Calculated properties

Calculations on F on O's site next to interstitial H in cubic Y2O3 in Ia-3 (in its lowest form at each charge) with r2SCAN meta-GGA (remark: the pair may not be bound; not checked against measurements) yield a relaxation volume for q = +2, EF at the VBM of 4.8 Å^3, a V_rel (q = +2, EF = CBM) of 13.5 Å^3, a (dE_f/dε_∥)_min over orientations, (001) biaxial strain, tension positive, q = +2, EF = E_VBM of -67 meV/%, an upper bound over defect orientations of the formation energy change per unit tensile biaxial strain in the (001) plane, charge +2, Fermi level at VBM of -14 meV/%, a rate of change of the formation energy with uniaxial-stress tensile strain along [110], q = +2, Fermi energy at the valence band edge, lowest value over orientations of -34 meV/% and an upper limit over orientations of the formation energy vs. tensile strain slope, uniaxial stress along [110], charge +2, Fermi energy at the valence band edge of 9 meV/%.
With r2SCAN meta-GGA, we obtain for Pt_Al in wurtzite aluminium nitride in P6_3mc, No. 186 (in its lowest form at each charge) (remark: not checked against measurements) a relaxation volume for q = +1, EF at the VBM of 6.1 Å^3, a V_rel (q = +1, EF = CBM) of 12.8 Å^3, a dΔE_f/dε for (001) in-plane biaxial strain (positive in tension), q = +1, εF = 0 at the VBM of -121 meV/% and a rate of change of formation energy with axial tensile strain, stress applied along [100] only, charge +1, electron chemical potential at the valence band maximum of -43 meV/%.
With HSE06 hybrid DFT, we obtain for Ti_i in monoclinic hafnium(IV) oxide (in the lowest form on its migration path) (remark: a rival form or path lies close; not checked against measurements) a relaxation volume for q = +4, EF at the VBM of 13.4 Å^3 and a V_rel (q = +4, EF = CBM) of 13.7 Å^3.
With DD-r2SCAN, we obtain for the Ge_Ga–H_i pair in hexagonal gallium mononitride (in its lowest form at each charge) (remark: the pair may not be bound; not checked against measurements) a relaxation volume for q = +2, EF at the VBM of 6.6 Å^3, a V_rel (q = +2, EF = CBM) of 18.6 Å^3, a dΔE_f/dε for (001) in-plane biaxial strain (positive in tension), q = +2, εF = 0 at the VBM of -150 meV/%, a rate of change of the formation energy with uniaxial-stress tensile strain along [100], q = +2, Fermi energy at the valence band edge, lowest value over orientations of -51 meV/% and an upper limit over orientations of the formation energy vs. tensile strain slope, uniaxial stress along [100], charge +2, Fermi energy at the valence band edge of -49 meV/%.
With r2SCAN meta-GGA, we obtain for the Mg_Ta–V_Ta pair in θ-tantalum(III) nitride in P-6m2, No. 187 (in the lowest form on its migration path) (remark: not checked against measurements) a trace of the relaxation volume tensor of -4.1 Å^3, a local magnetic moment on the solute atom of 0.1 μB and a total magnetization change on defect formation of 0.9 μB.
With r2SCAN meta-GGA, we obtain for a vacancy of C next to interstitial H in C in Fd-3m (in its lowest form at each charge) an Ω_rel at q = 0 of 2.5 Å^3, a biaxial strain coefficient of the defect formation energy ((001) plane, tensile positive), lowest value over all orientations, charge state 0 of -165 meV/%, a max. slope of formation energy vs. (001) biaxial tensile strain across orientational variants of the defect, charge 0 of -103 meV/%, a lowest slope of formation energy vs. tensile strain among defect orientations, uniaxial stress along [110], charge 0 of -91 meV/% and a dE_f/dε for uniaxial stress ∥ [110] (ε > 0 in tension, q = 0, max. over orientations) of -24 meV/%.
Calculations on the As_Si–V_C pair in 4H-carborundum in P6_3mc, No. 186 (in its lowest form at each charge) with HSE06 hybrid DFT (remark: not checked against measurements) yield an Ω_rel at q = 0 of 1.1 Å^3, a dE_f/dε for biaxial strain in the (001) plane, tension positive, q = 0 of 19 meV/%, a lowest slope of formation energy vs. tensile strain among defect orientations, uniaxial stress along [100], charge 0 of -67 meV/% and a dE_f/dε for uniaxial stress ∥ [100] (ε > 0 in tension, q = 0, max. over orientations) of 157 meV/%.
Calculations on Re on Si's site in β-Si3N4 in P63/m (in its lowest form at each charge) with HSE06 hybrid DFT (remark: not checked against measurements) yield a relaxation volume for q = +1, EF at the VBM of 7.0 Å^3 and a V_rel (q = +1, EF = CBM) of 9.2 Å^3.